Calculated properties

Calculations on the reaction [C2H3O2]* + HfCpCl3 → Cl* + [C2H3O2]Hf(C5H5)Cl2* (HfCpCl3 = trichloro(cyclopentadienyl)hafnium) at a full inhibitor layer of acetic acid (bound by AcOH → C2H3O2* + ½ H2; 7.6 per nm²), less one molecule per cell, on clean (0001) facet of Ru (1.57 nm² cell) with r2SCAN+rVV10 yield a Hf–O distance of the forming or breaking bond in the activated complex of 2.02 angstrom, a Hf–Cl distance of the forming or breaking bond in the activated complex of 3.09 angstrom and a Cl–Ru distance of the forming or breaking bond in the activated complex of 2.63 angstrom. With r2SCAN+rVV10, we obtain for the reaction Hf(NMe2)4 → Hf(NMe2)3* + NMe2* (Hf(NMe2)4 = tetrakis(dimethylamido)hafnium) at a full inhibitor layer of 3-hexyne (bound by hexyne + H* → C6H11*; 2.8 per nm²), less one molecule per cell, on Cu2O(100) with 5.6 bridging OH per nm² (a model of copper's native oxide) (1.43 nm² cell) (remark: an unconfirmed saddle) a Hf–O distance of the forming or breaking bond in the activated complex of 2.09 angstrom, a N–Cu distance of the forming or breaking bond in the activated complex of 1.88 angstrom and a Hf–N distance of the forming or breaking bond in the activated complex of 3.13 angstrom. Calculations on the reaction [CH3O3S]* + HfCp(NMe2)3 → NMe2* + [CH3O3S]Hf(C5H5)(NMe2)2* (HfCp(NMe2)3 = (cyclopentadienyl)tris(dimethylamido)hafnium) at a full inhibitor layer of methanesulfonic acid (bound by MeSO3H → CH3SO3* + ½ H2; 5.4 per nm²), less one molecule per cell, on clean (111) facet of Cu (1.48 nm² cell) with r2SCAN+rVV10 (remark: an unconfirmed saddle; the reference layer relaxed to a lower form) yield a Hf–O distance of the forming or breaking bond in the activated complex of 2.25 angstrom, a Hf–N distance of the forming or breaking bond in the activated complex of 2.42 angstrom and a N–Cu distance of the forming or breaking bond in the activated complex of 2.59 angstrom. Calculations on the reaction [C4H7O2]* + HfCl4 → Cl* + [C4H7O2]HfCl3 at a full inhibitor layer of butanoic acid (bound by nPrCOOH + OH* → C4H7O2* + H2O; 3.4 per nm²), less one molecule per cell, on OH-terminated amorphous SiO2 (4.1 OH nm⁻²) (1.45 nm² cell) with r2SCAN+rVV10 (remark: an unconfirmed saddle; one patch of a glass that a learned potential made; the slab has a lower form) yield a Hf–O distance of the forming or breaking bond in the activated complex of 2.12 angstrom, a Cl–Si distance of the forming or breaking bond in the activated complex of 2.58 angstrom, a Hf–Cl distance of the forming or breaking bond in the activated complex of 2.57 angstrom and an O–Si distance of the forming or breaking bond in the activated complex of 2.92 angstrom. Calculations on the reaction HfCp(OMe)3 → Hf(C5H5)(OMe)2* + OMe* (HfCp(OMe)3 = (cyclopentadienyl)trimethoxohafnium) at a full inhibitor layer of bis(dimethylamino)dimethylsilane (bound by SiMe2(NMe2)2 → SiC4H12N* + C2H6N*; 1.3 per nm²) on clean (110) facet of W (1.48 nm² cell) with r2SCAN+rVV10 (remark: a spectator ligand has slipped on or left its metal; an unconfirmed saddle; the inhibitors move aside, over an unknown barrier) yield a Hf–O distance of the forming or breaking bond in the activated complex of 3.07 angstrom, a Hf–W distance of the forming or breaking bond in the activated complex of 3.06 angstrom and an O–W distance of the forming or breaking bond in the activated complex of 2.10 angstrom. Calculations on the reaction [C2H3O2]* + HfCl4 → Cl* + [C2H3O2]HfCl3* at a full inhibitor layer of acetic acid (bound by AcOH + OH* → C2H3O2* + H2O; 5.4 per nm²) on OH-terminated amorphous Al2O3 (7.2 OH nm⁻²) (1.11 nm² cell) with r2SCAN+rVV10 (remark: one patch of a glass that a learned potential made; the reference layer relaxed to a lower form; the slab has a lower form) yield a Hf–O distance of the forming or breaking bond in the activated complex of 2.32 angstrom, a Cl–Al distance of the forming or breaking bond in the activated complex of 2.44 angstrom and a Hf–Cl distance of the forming or breaking bond in the activated complex of 3.35 angstrom.